We ran r²SCAN on CaRhSi3 (space group I4mm) and found that its optical absorption per unit volume of a small spherical particle in water between 400 and 700 nm is 17 μm²/μm³ and its optical absorption per unit volume of a small spherical particle in water between 700 and 1350 nm is 4.7 μm²/μm³.